DFT results

DFT-r2SCAN gives substitutional Ni_Ti at the coincidence-site interface of C54-structure TiSi2(001) with 3C-SiC(111) terminated by Si (substituting for Ti 3.4 Å from the interface plane, one solute atom per 0.59 nm², matched at 3:7 surface cells, rotated by 10.7°, SiC strained by 1.6% and 1%, with a the shortest axis and c the longest) (remark: not checked against measurements; an idealized interface, with no sites tried inside the SiC) an E_seg relative to a substitutional site in bulk TiSi2 (negative if bound) of -1.05 eV.